First-principles data

Task: estimate the DFT-PBEsol result for perovskite CaTiO3 with 1 Al for Ti and 1 F for O in 8 formula units (lowest arrangement found, stress-free, space group P1, pseudocubic axes a ≤ b ≤ c) (remark: not checked against measurements; includes local shifts around the defects).
Answer: mean polar displacement of Ti along a 0.006 Å, mean polar displacement of Ti along b 0.008 Å and mean polar displacement of Ti along c 0.057 Å

Q: What does transition-state theory on rev-vdW-DF2//r2SCAN+rVV10 give for the etch step (*N)2SiF2 + HF(g) → (*N)SiF3 + *NH (HF breaking the Si-N back bond; once the site has reacted with 1 HF; the site also has a dative bond to *NH2) on F/NH-terminated β-Si3N4(0001) (6.0 F/nm², 6.0 NH/nm²) (periodic slab with a lateral area of 1.50 nm²) (remark: r2SCAN+rVV10 missed its lab check on barriers; a lower adsorbed state, with the proton already passed, may exist)?
A: The log10 of the rate constant of crossing the barrier in s⁻¹ (from the adsorbed state, 25 °C) is -2.7, the log10 of the rate constant of crossing the barrier in s⁻¹ (from the adsorbed state, 250 °C) is 3.6 and the log10 of the rate constant of crossing the barrier in s⁻¹ (from the adsorbed state, 600 °C) is 6.9.

Q: What does r2SCAN + defect scattering theory give for a phosphorus interstitial defect (P_i) in tungsten (W) in Im-3m (remark: spin-orbit coupling would change it)?
A: The residual resistivity in the dilute limit is 16.4 μΩ cm per at.%.

Task: estimate the LAK on r2SCAN geometries result for a Ga atom (bonded to 4 O; 3.71 Å from the defect) at interstitial H (charge -1; as H on metal; nearest metals Zn at 1.6 Å, Zn at 1.7 Å, Ga at 3.7 Å, In at 3.8 Å and Zn at 3.9 Å) in InGaZnO4 (amorphous, low density, 4.75 g/cm³) (remark: such values missed their lab check; a learned potential made the glass; usually not the lowest form at this charge; includes a lasting rearrangement of the glass).
Answer: quadrupole coupling C_Q of ⁷¹Ga -9.1 MHz

Q: What does DFT (LDA) give for an antiparallel-stacked PtSe2 bilayer in the AbC AcB configuration (ε_xx = ε_yy = +4%, atomic planes listed from the bottom, A/B/C for anions and a/b/c for cations) (remark: not checked against measurements)?
A: The valence band maximum relative to the vacuum above is -5.139 eV and the conduction band minimum relative to the vacuum above is -4.876 eV.

Q: What does DFT-HSE06 give for the aluminum–vacancy pair (Al_C–v_C) in diamond (carbon) (lowest formation energy configuration for each q)?
A: The relaxation volume (charge -2, Fermi level at the valence band top) is 5.0 Å³, the relaxation volume (charge -2, Fermi level at the conduction band bottom) is 3.3 Å³, the slope of the formation energy with tensile biaxial strain in the (001) plane (charge -2, Fermi level at the valence band top, minimum over orientations) is -297 meV/%, the slope of the formation energy with tensile biaxial strain in the (001) plane (charge -2, Fermi level at the valence band top, maximum over orientations) is -237 meV/%, the slope of the formation energy with tensile strain under uniaxial stress along [110] (charge -2, Fermi level at the valence band top, minimum over orientations) is -302 meV/% and the slope of the formation energy with tensile strain under uniaxial stress along [110] (charge -2, Fermi level at the valence band top, maximum over orientations) is 8 meV/%.

Q: What does ωB97M-V//ωB97X-D3(BJ) give for the gas-phase dissociative electron attachment e⁻ + 4-MeOC6H4NH2 → C7H7O (SMILES COc1cc[c]cc1) + NH2⁻ (parent molecule: 4-methoxyaniline) (remark: not checked against measurements)?
A: The thermochemical threshold energy at 0 K is 3.81 eV.

Q: What does ωB97M-V//ωB97X-D3(BJ) give for the gas-phase dissociation InH2(OSiMe3) → InH2 + OSiMe3 (remark: not checked against measurements)?
A: The bond dissociation energy at 0 K is 4.11 eV.

Task: estimate the RPBE result for the (30-35) twin boundary in WC-type TaN (remark: not checked against measurements; a lower structure may exist).
Answer: grain boundary energy 1.864 J/m²

Task: estimate the optB88-vdW//rev-vdW-DF2 result for Al(CH2CHCH2)I2 on Al/Ir-terminated IrAl(110) (remark: the same calculation in rev-vdW-DF2 missed its lab check).
Answer: adsorption energy (negative if bound) -3.56 eV and formation energy (against Al(s), CH4(g), HI(g) and H2(g)) -2.35 eV

Task: estimate the r2SCAN+rVV10 result for one Cr atom on free-standing graphene with a four-atom vacancy (one C plus its three nearest neighbours removed) whose 6 rim atoms each carry one H (remark: this method missed its lab check; a lower path may be missing; may not be converged).
Answer: energy relative to the free atom (at the transition state for passing through) -1.03 eV, energy relative to bulk Cr (at the transition state for passing through) 2.71 eV and energy relative to an adatom on the pristine sheet (at the transition state for passing through) -0.62 eV

Q: What does ωB97M-V//ωB97X-D3(BJ) give for dissociative electron attachment to gas-phase MoO2F2 yielding F⁻ and MoO2F (remark: not checked against measurements)?
A: The thermochemical threshold energy at 0 K is 2.22 eV.

Q: What does DD-RSH-CAM give for a scandium dopant on a niobium site (Sc_Nb) in B-niobium(V) oxide in C2/c?
A: The emission width at 300 K (electron capture at charge -1) is 0.82 eV.

Task: estimate the ωB97X-D3(BJ) result for gaseous SnCl4(SMe2) (name: tetrachloro(dimethyl sulfide)tin).
Answer: zero-point energy 2.276 eV

Task: estimate the PBE0-D3(BJ)/SMD//B3LYP-D4 result for the aqueous cleavage of the Ti-O bond of Ti(OH)3-OSi(OH)3 (a cluster model of a silicate of Ti) by HF2⁻ (3 further explicit waters, etchant at 1 mol/L, a path on which the metal first binds the new group) (remark: this method missed its lab check; the change with temperature is unreliable; the metal has fewer neighbors than in many solids, so may react far more easily than its film; the metal may hold too few waters; ωB97M-V's barriers on metals are below measured ones; forms with a further bridge, which can be much lower, were left out).
Answer: log10 of the Eyring rate per bond in s⁻¹ (80 °C, 1 mol/L of etchant) 6.0

Q: What does B2GP-PLYP-D3(BJ)//ωB97X-D3(BJ) give for electron-impact cracking of PF5 gas to PF4⁺ + F + 2e⁻ (remark: not checked against measurements)?
A: The thermochemical threshold energy at 0 K is 13.05 eV.

Q: What does r2SCAN+rVV10 give for AlMeCl2 adsorbed on bare NiAl(110) (molecular adsorption, coverage 1.08 nm⁻²)?
A: The shortest bond from adsorbate Cl to surface Al is 2.42 Å, the shortest bond from adsorbate Al to surface Ni is 2.36 Å, the largest change in Al-Cl bond length on adsorption is 0.203 Å, the largest change in Al-C bond length on adsorption is 0.020 Å and the largest change in C-H bond length on adsorption is 0.004 Å.

Q: What does HSE06 (relaxed in HSE06) give for a peroxide defect formed by hole self-trapping (charge state +2) in amorphous In-Ga-Zn-O (In:Ga:Zn = 2:3:1) (residing within a few Å of an O atom with states at the top of the valence band, original first shell: Ga at 1.86 Å, Zn at 1.88 Å, In at 2.06 Å) (remark: a learned potential made the glass; not checked against measurements, and a related check on crystals missed; one site in one model; includes a lasting rearrangement of the glass; a lower form of another sort isn't counted)?
A: The transition level below conduction band (+2/+1) is 1.73 eV and the transition level above valence band (+2/+1) is 0.92 eV.

Task: estimate the DFT-r2SCAN result for an In atom (bonded to 5 O and 1 H; to 5 O without the defect; 2.10 Å from the defect) at interstitial H (charge -1; as H on metal; nearest metals Zn at 1.6 Å, In at 2.1 Å, Zn at 2.6 Å, Zn at 2.7 Å and Zn at 3.1 Å) in amorphous multicomponent oxide with In, Ga and Zn cations in a mole ratio of 3:1:2 (remark: not checked against measurements; a learned potential made the glass; usually not the lowest form at this charge; without the cell's charged background, about 0.2 eV higher per unit of positive charge; with the core hole its sign may differ).
Answer: initial-state In 1s binding-energy shift (relative to its element's mean in the defect-free film) 0.02 eV and initial-state In 1s binding-energy shift (relative to the same atom without the defect) -0.17 eV

Q: What does r2SCAN+rVV10 give for Ta(NMe2)5 adsorbed on Ge(100)-(2×1), with one Cl on each dimer atom (molecular adsorption, coverage 0.78 nm⁻²) (remark: the gap nearly closes, so it's sensitive to the cell and method)?
A: The deformation energy of the surface is 0.01 eV, the deformation energy of the adsorbate is 0.02 eV, the interaction energy of the deformed adsorbate and surface is -0.75 eV and the nonlocal dispersion term of the adsorption energy is -0.56 eV.

Task: estimate the HSE06 on r2SCAN geometries result for an O atom (neighbours Ga at 1.84 Å (which has 4 O), Ga at 1.84 Å (3 O), In at 2.19 Å (6 O); 2.59 Å from the defect) at an O vacancy (charge +1; the missing O was bonded to 3 Ga; nearest metals Ga at 1.7 Å, Ga at 1.8 Å, Ga at 2.3 Å, Ga at 2.7 Å and Ga at 3.4 Å) in amorphous In-Ga oxide (In:Ga = 1:5) (remark: a learned potential made the glass; the structure isn't a minimum in HSE06; this form is never the stable one in HSE06).
Answer: net s spin on the atom (in its PAW sphere) 0.006 electrons and net p spin on the atom (in its PAW sphere) 0.056 electrons

Task: estimate the PBEsol (partly with r2SCAN force constants) + T-matrix and Boltzmann transport result for a molybdenum dopant on an aluminum site (Mo_Al) in zinc-blende aluminium phosphide in F-43m (charge state +1, 2 unpaired electrons, free-carrier scattering neglected) (remark: the same calculation in r2SCAN missed its lab check on dopants that give free carriers; the defect's scattering is probably a little low; leaves out scattering by the defect's spin or reorientation).
Answer: lattice thermal conductivity at 300 K (1e17 defects/cm³) 82.4 W/(m K), lattice thermal conductivity at 300 K (1e18 defects/cm³) 80.2 W/(m K), lattice thermal conductivity at 300 K (1e19 defects/cm³) 67.9 W/(m K), lattice thermal conductivity at 300 K (1e20 defects/cm³) 39.7 W/(m K) and lattice thermal conductivity at 300 K (1e21 defects/cm³) 15.0 W/(m K)

Task: estimate the RPBE-D3//r2SCAN+rVV10 result for H2O on the fluorinated (111) surface of bixbyite In2O3 carrying 10.1 F atoms per nm² (molecular adsorption, coverage 0.56 nm⁻²) (remark: not checked against measurements; one of several forms of this termination; a bond of the surface opens).
Answer: adsorption energy (negative if bound) -1.05 eV

Task: estimate the a collision-limit estimate on ωB97M-V//PBE0-D3(BJ) result for the gas-phase reaction [Li(NEt2)]2 → 2 Li(NEt2) (remark: not checked against measurements).
Answer: log10 of an upper bound on the high-pressure rate constant in s⁻¹ (200 °C) -4.8, log10 of an upper bound on the high-pressure rate constant in s⁻¹ (300 °C) -0.7 and log10 of an upper bound on the high-pressure rate constant in s⁻¹ (400 °C) 2.2